DFT results

optB88-vdW//rev-vdW-DF2 run on Si(CH3)3(OCH(CH2N(CH3)2)(CH3)) adsorbed on Ni(111) (remark: the same calculation in rev-vdW-DF2 missed its lab check on binding energies) finished: Gibbs free energy change on adsorption (harmonic) at 200 °C and 10 Pa = -0.15 eV, Gibbs free energy change on adsorption (harmonic) at 300 °C and 10 Pa = 0.15 eV, Gibbs free energy change on adsorption (harmonic) at 400 °C and 10 Pa = 0.46 eV
ωB97M-V//ωB97X-D3(BJ) run on gaseous Ni(CO)2(NH3), name: amminedicarbonylnickel (remark: not checked against measurements; unsure, as CCSD(T) disagrees; the double hybrid and the other functionals disagree) finished: first vertical ionization energy = 6.94 eV, adiabatic ionization potential = 6.33 eV
ωB97M-V/SMD//B3LYP-D4 run on the intermediate in the aqueous cleavage of the Al-N bond of Al(OH)2(H2O)-NHAl(OH)2(H2O) (a cluster model of AlN) by acetic acid, 3 further explicit waters, etchant at 1 mol/L, a path on which the metal first binds the new group; at this point: with the bond whole and a new group other than water on the metal finished: WBI of the Al–N bond to the leaving group = 0.45, IAO atomic charge at the Al centre = 1.48 e, leaving-nitrogen IAO charge = -1.05 e
r2SCAN run on amorphous InGaZnO_x (In/Ga/Zn molar ratio 3/1/1), O atom (bonded to 3 In and 1 Ga; 3.37 Å from the defect) at an O vacancy (charge +2; the missing O was bonded to 2 In and 2 Zn; nearest metals Zn at 2.2 Å, In at 2.4 Å, In at 2.5 Å, Zn at 2.7 Å and Ga at 3.4 Å) (remark: such values missed their lab check; a learned potential made the glass) finished: ¹⁷O quadrupolar coupling constant C_Q = -3.06 MHz, EFG asymmetry parameter η = 0.72
r2SCAN+rVV10 run on one Mn atom on free-standing monolayer 1T-PtSe2 with one Pt vacancy, where it lands from below (remark: the atom pulls one of the sheet's from its place) finished: Mn Bader charge = 1.11 e, local magnetic moment on the Mn atom from Hirshfeld partitioning = 3.65 μB, total magnetic moment = 3 μB, shortest Mn-Se distance = 2.47 Å
r2SCAN+rVV10 run on H-terminated Si(100)-(2×1) (one H per dimer atom), etch step (*O)2(*SiH)SiH + H2O2(g) → (*O)(*SiH)SiH(OH) + *OOH (H2O2 breaking the Si-O back bond; O inserted in two of its back bonds), 1.18 nm² surface cell (remark: its k-points omit Γ, so the gap may be too wide) finished: calculated pre-reaction bandgap of the thin slab with surface states = 1.78 eV, calculated E_LUMO − E_HOMO of the reacted thin slab (surface states counted, any gas product removed) = 1.83 eV
r2SCAN+rVV10 run on initially bare Ru(0001), after adsorbing 15.9 H per nm², 0.76 nm² cell finished: Bader charge averaged over added hydrogen atoms that occupy fcc hollow sites and bind 3 Ru each = -0.26 e, avg. H-Ru bond length (fcc hollow, added H bonded to 3 Ru) = 1.873 Å
HSE06 on r2SCAN+rVV10 geometries run on unsupported 3-cation-layer slab model of the rutile (P42/mnm) GeO2 (001) surface, bare slab, symmetry preserved (remark: not checked against measurements; keeps its phase only while its symmetry is held; the k-mesh can miss a band edge) finished: mean electron affinity χ of the two faces, referenced to the bulk conduction band minimum = 4.93 eV
PBEsol + a Boltzmann size-effect model run on MoIr3 (space group P63/mmc), averaged over orientations, single crystal with fully diffuse surfaces (remark: not checked against measurements; its bulk resistivity comes from a calculation that missed its lab check) finished: 295 K resistivity of a 5 nm-thick film = 22.9 micro-ohm cm, 295 K resistivity of a 10 nm-thick film = 18.2 micro-ohm cm, 295 K resistivity of a 20 nm-thick film = 15.7 micro-ohm cm, 295 K resistivity of a 50 nm-thick film = 14.3 micro-ohm cm
r2SCAN run on SiC (polytype 3C, space group F-43m, dopant As, Si-site dopant occupancy 3.12%, concentration 1.5×10²¹ cm⁻³), neutral dopant in a -43m configuration, repeated periodically, cell clamped at the dopant-free r2SCAN lattice (remark: not checked against measurements) finished: average first-shell distance around arsenic = 1.929 Å, As displacement from the substitutional site = 0.00 Å, average bond length of the replaced host atom before doping = 1.887 Å
transition-state theory on r2SCAN+rVV10 run on a-TiO2 (4.1 OH/nm²), HfCl4 adsorbed on a full inhibitor layer of ethanol (bound by EtOH + OH* → C2H5O* + H2O; 4.1 per nm²), less one molecule per cell,, 1.46 nm² supercell (remark: not checked against measurements; one patch of a glass that a learned potential made; with estimated vibrations) finished: Arrhenius desorption activation energy of the intact molecule at 250 °C = 2.09 eV, log10 of the pre-exponential for desorption of the adsorbed molecule without reaction, in s⁻¹, at 250 °C = 17.8, common logarithm of k_des in s⁻¹ for the molecularly adsorbed species leaving intact at 150 °C = -7.1, common logarithm of k_des in s⁻¹ for the molecularly adsorbed species leaving intact at 250 °C = -2.3, common logarithm of k_des in s⁻¹ for the molecularly adsorbed species leaving intact at 350 °C = 0.9
harmonic transition-state theory on rev-vdW-DF2 run on IrAl(110), Al/Ir-terminated: cyclo[CH2CH2CHCHCH2CHCHCH]* → cyclo[CCH2CH2CHCHCHCH2CH]* + H* (remark: this method missed its lab check on barriers) finished: log10(k_f/s⁻¹) at 200 °C = 10.0, log10(k_f/s⁻¹) at 300 °C = 10.5, log10(k_f/s⁻¹) at 400 °C = 10.9, log10 of the reverse rate constant in s⁻¹ at 300 °C, per site at unit coverages = 6.4
r2SCAN-D4//ωB97X-D3(BJ) run on dissociative electron attachment to gas-phase FeO2 yielding O⁻ and FeO (remark: not checked against measurements; a ground state's spin is unsure) finished: thermochemical onset at 0 K = 3.11 eV
ωB97M-V/SMD//B3LYP-D4 run on the fifth transition state in the aqueous oxidation of the Ga-P bond of Ga(OH)2(H2O)-PH2 (a cluster model of GaP) by H2O2 with H3O⁺, 3 further explicit waters, etchant at 1 mol/L, its parts already together, multistep oxidation; at this point: Ga-P breaks finished: WBI of the Ga–P bond to the leaving group = 0.27, IAO atomic charge at the Ga centre = 1.31 e, leaving-phosphorus IAO charge = 0.64 e
rev-vdW-DF2 run on surface step CH3OH* + O* → CH3O* + OH* on the (110) face of tungsten (remark: not checked against measurements) finished: energy of reaction with all species adsorbed separately = -0.19 eV
HSE06 + Boltzmann transport with a constant relaxation time run on LaRh3Si2 (space group Imma, no. 74), r2SCAN cell and atomic positions, with b > a > c (remark: the same calculation in r2SCAN missed its lab check on Hall coefficients for a constant mean free path; so anisotropic that a polycrystal's value can lie far from the mean) finished: 295 K ordinary Hall coeff. (low field, B along a, − for electrons, + for holes) = 6.86 ×10⁻¹⁰ m³/C, low-field Hall coefficient R_0 for H ∥ b at T = 295 K = 25.2 ×10⁻¹⁰ m³/C, ordinary part of the weak-field Hall coefficient at 295 K for H//c (R_H < 0 if electron-like) = 25.9 ×10⁻¹⁰ m³/C, directionally averaged low-field Hall coefficient R_0 at T = 295 K = 19.3 ×10⁻¹⁰ m³/C
ωB97M-V//PBE0-D3(BJ) run on gas-phase reaction Ru(CO)4(NH3) → Ru(CO)3(NH3) + CO (remark: this method missed its lab check) finished: bond dissociation enthalpy at 298 K = 108.3 kJ/mol, ΔG_r at 298 K and 1 bar = 60 kJ/mol, ΔG_r at 500 K and 1 bar = 27 kJ/mol, ΔG_r at 700 K and 1 bar = -6 kJ/mol
RPBE on r2SCAN geometries run on iridium (space group Fm-3m, no. 225), glide on (111) with slip vector 1/6[11-2], 2% in-plane biaxial compression (remark: not checked against measurements) finished: γ_usf with in-plane atomic positions held fixed and relaxation along the plane normal = 631 mJ/m², GSFE at full slip (normal relaxation only) = 371 mJ/m²
PBE0-D3(BJ) run on gas-phase reaction Sn(NMe2)(OH)3 → Sn(NMe2)(OH)2 + OH (remark: not checked against measurements) finished: bond dissociation enthalpy at 298 K = 334.7 kJ/mol, entropy of reaction, ΔS_rxn (T = 298 K, P = 1 bar) = 155 J/(mol K)
ωB97M-V//ωB97X-D3(BJ) run on gaseous NiI2, name: nickel diiodide finished: Ni 3d character of the vertically ionized orbital = 66 %, I 5p character of the vertically ionized orbital = 34 %, root-mean-square radius of the orbital emptied on vertical ionisation = 1.7 Å
harmonic transition-state theory on rev-vdW-DF2 run on elementary step CH2CC* → CH2C* + C* on the Mo/N termination of β-Mo2N(001) (remark: this method missed its lab check on barriers) finished: log10 of the reverse rate constant in s⁻¹ at 300 °C, per site at unit coverages = -7.3
HSE06 run on alpha-quartz silica (space group P3_221, no. 154), N-N pair (N_O–N_O), charge +1, spin 1/2, about C1 symmetry, nucleus: N with 1 N at 1.38 Å and 2 Si at 1.85 to 1.86 Å, part of the defect, 1.38 Å from the atom with the most spin finished: principal component of A(¹⁴N) with the smallest absolute value = -2.69 MHz, nitrogen-14 hyperfine interaction tensor eigenvalue with the middle absolute value = -3.24 MHz, ¹⁴N hyperfine A-tensor eigenvalue with the largest absolute value = 70.8 MHz, core contribution to A_iso(¹⁴N) = -24.3 MHz
B3LYP-D4/C-PCM with 12 explicit outer waters run on [TiBr(OH)3(H2O)2] in aqueous solution, octahedral structure, 2S + 1 = 1 finished: mean bond length ⟨Ti–Br⟩ = 3.256 Å, mean bond length ⟨Ti–OH⟩ = 1.806 Å, Ti–water bond distance (avg.) = 2.199 Å, number of H-bonds donated to outer-shell waters = 6, number of H-bonds accepted by the solute from the outer waters = 5
CCSD(T)//ωB97X-D3(BJ) run on gas-phase ion-pair formation e⁻ + SbH2(OMe) → SbH2⁻ + OCH3⁺ (rearranged) + e⁻ (remark: not checked against measurements) finished: thermochemical onset at 0 K = 8.60 eV
HSE06 run on single oxygen vacancy flanked by 2 N that substitute for 2 O, near the interface of amorphous Al2O3 on amorphous InGaZnO4, 0.7 Å into the a-InGaZnO4 from interface 2 (remark: one site in one model; this method missed its lab check) finished: isotropic part of the 14N hyperfine tensor at the atom with the largest spin, charge state +3 = 22.9 MHz
transition-state theory on rev-vdW-DF2//r2SCAN+rVV10 run on amorphous Si3N4 with 4.3 NH2 and 4.3 NH per nm², reaction N-[C2H6ClSi]* + Hf(NMe2)4 → N-Hf(NMe2)3* + [C2H6ClSi]NMe2 (Hf(NMe2)4 = tetrakis(dimethylamido)hafnium) at a full inhibitor layer of dichlorodimethylsilane (bound by SiMe2Cl2 + H* → SiC2H6Cl* + HCl; 2.6 per nm²), 1.16 nm² cell, gas at 10 Pa (remark: not checked against measurements; from a constrained structure, not a true saddle; its edge-sharing tetrahedra may be unusually reactive; one patch of a glass that a learned potential made; the slab has a lower form; with estimated vibrations) finished: log10(k/s⁻¹) from the adsorbed state at 250 °C = -36.7
r2SCAN run on 2H-aluminum nitride, substitutional Ta on the Al site, defect charge of +2 (remark: such values missed their lab check, which had only other elements) finished: initial-state chemical shift of the Al 2p binding energy with respect to the defect-free host, averaged over 3 atoms located 3.1 Å from the center of the defect = 1.15 eV, initial-state ΔE_B(Al 2p) w.r.t. perfect crystal (avg. of 5 atoms at r = 3.2 Å from defect center, lower-valued of 2 site types at this r) = 1.10 eV, average initial-state Al 2p core-level shift (CLS, binding-energy scale) from pristine bulk for 2 atoms in the shell 3.2 Å from the defect center, higher in value of the shell's 2 environments = 1.15 eV
transition-state theory on ωB97M-V//r2SCAN+rVV10 run on a-HfO2 (6.7 OH/nm²), reaction [C2H3O2]* + HfCp(NMe2)3 → NMe2* + [C2H3O2]Hf(C5H5)(NMe2)2* (HfCp(NMe2)3 = (cyclopentadienyl)tris(dimethylamido)hafnium) at a full inhibitor layer of acetic acid (bound by AcOH + OH* → C2H3O2* + H2O; 6.7 per nm²), less one molecule per cell,, A = 1.19 nm², P = 10 Pa (remark: not checked against measurements; one patch of a glass that a learned potential made; with estimated vibrations) finished: log10(k/s⁻¹) from the adsorbed state at 250 °C = -14.0
r2SCAN run on an extra Sb atom in amorphous Si3N4, charge 0, mean over cells' lowest sites (remark: not checked against measurements; a learned potential made the glass; the guest binds to a flaw of the glass in some cells) finished: solution energy with bulk antimony as the reference state = 3.45 eV, insertion energy relative to an isolated Sb atom = 0.91 eV
RPBE//rev-vdW-DF2 run on NO adsorbate on the Al/Rh-terminated RhAl(110) facet (remark: the same calculation in rev-vdW-DF2 missed its lab check) finished: surface binding energy of the adsorbate, E_b (negative if bound) = -1.14 eV, formation energy referenced to gas-phase NH3, H2O and H2 = 2.95 eV
HSE06 on r2SCAN+rVV10 geometries run on wurtzite Al0.75Sc0.25N with Ga on 16.7% of the cation sites, (0001) film at +3% biaxial strain, one quasi-random Al28Sc12Ga8N48 cell, uniform polarization reversal through the layered hexagonal structure finished: calculated band gap (at the transition state) = 3.05 eV
r2SCAN + T-matrix and Boltzmann transport run on cubic diamond (carbon), Au at a substitutional site, neutral defect with 3 unpaired electrons, concentration 1 × 10²⁰ cm⁻³ (remark: this method missed its lab check; leaves out scattering by the defect's spin or reorientation) finished: mode-averaged phonon-defect scattering rate at ν = 4 THz = 260 ns⁻¹, mode-averaged phonon-defect scattering rate at ν = 6 THz = 110 ns⁻¹, mode-averaged phonon-defect scattering rate at ν = 8 THz = 44 ns⁻¹, mode-averaged phonon-defect scattering rate at ν = 12 THz = 46 ns⁻¹, mode-averaged phonon-defect scattering rate at ν = 16 THz = 97 ns⁻¹, mode-averaged phonon-defect scattering rate at ν = 24 THz = 110 ns⁻¹